We ran HISS on SrCaSnGeSe4 (P-1) (remark: doubtful: it includes the strain energy of another functional's geometry) and found that its relative energy E_rel (reference: P2/m ordering) is -27.45 meV atom⁻¹.